Within DFT (PBE), D022 TaAl₃ (I4/mmm) (at the lattice parameters of MoAl₃) is found to have a mean distance to the nearest neighbour of 2.692 Å and a mean distance from the Ta site to its 12 nearest neighbours of 2.787 Å. InLiO (P4/mmm) ((001)-plane biaxial strain: +1.5%, cell clamped out of plane) was studied in DFT (PBEsol), where its mean distance to the nearest neighbour equals 2.170 Å, its shortest distance from Li to its first shell of neighbours equals 2.140 Å and its longest distance from Li to its first shell of neighbours equals 2.140 Å. Within DFT (PBE), ScCo3P2 (P6/mmm) (+3.6% shear strain between [1-100] and [0001]) is found to have a mean distance to the nearest neighbour of 2.325 Å, a shortest distance from Sc to its first shell of neighbours of 2.892 Å and a longest distance from Sc to its first shell of neighbours of 3.429 Å. Within DFT (PBEsol), ordered Mo₀.₅W₀.₅O₃ (P4mm) ((110) in-plane biaxial strain of +2.4%) (remark: doubtful: the cells may differ in a second way, such as a distortion that only some of them made, so their differences needn't come from the stated change) is found to have a mean distance to the nearest neighbour of 1.815 Å and a longest distance from Mo to its first shell of neighbours of 1.962 Å. Within DFT (PBEsol), PtCu (Amm2) is found to have a mean distance to the nearest neighbour of 2.557 Å, a lattice constant a of 2.657 Å, a lattice constant b of 2.635 Å, a lattice constant c of 8.104 Å and a mean distance from the Pt site to its 10 nearest neighbours of 2.627 Å. Within DFT (LDA), BP (F4̄3m) (at the lattice parameters of BAs) is found to have a mean distance to the nearest neighbour of 2.056 Å and a mean distance from the P site to its 4 nearest neighbours of 2.056 Å. Within DFT (PBEsol), YFeO3 (R-3c) (on the lattice of YAlO3) is found to have a mean distance to the nearest neighbour of 1.955 Å and a mean distance from the Fe site to its 6 nearest neighbours of 1.895 Å. Within DFT (r2SCAN), α-AgSbS2 (C2/c) (+1.5% uniaxial strain along [001], other dimensions held) is found to have a mean distance to the nearest neighbour of 2.458 Å, a shortest distance from Ag to its first shell of neighbours of 2.394 Å and a longest distance from Ag to its first shell of neighbours of 2.643 Å. Within DFT (PBEsol), Pt₃PdZn₄ (Pmm2) ((001)-plane biaxial strain: +2.25%, cell clamped out of plane) is found to have a mean distance to the nearest neighbour of 2.635 Å, a shortest distance from Pd to its first shell of neighbours of 2.615 Å and a longest distance from Pd to its first shell of neighbours of 2.824 Å. Within DFT (LDA), Co₃Ni₂Si₁₀ (C2/m) (+2.25% [010]/[001] shear strain) is found to have a mean distance to the nearest neighbour of 2.275 Å, a shortest distance from Co to its first shell of neighbours of 2.262 Å and a longest distance from Co to its first shell of neighbours of 2.315 Å. Within DFT (PBE), Ta₂NbMoCo₈ (P3m1) (uniaxial strain ∥ [0001]: +1.6%, transverse dimensions constant) is found to have a mean distance to the nearest neighbour of 2.493 Å, a shortest distance from Ta to its first shell of neighbours of 2.748 Å and a longest distance from Ta to its first shell of neighbours of 2.977 Å. Within DFT (PBEsol), K₂Sb₂Al₂O₇ (P3̄m1) (+2.4% [11̄00]/[0001] shear strain) is found to have a mean distance to the nearest neighbour of 1.955 Å, a shortest distance from K to its first shell of neighbours of 2.846 Å and a longest distance from K to its first shell of neighbours of 3.004 Å.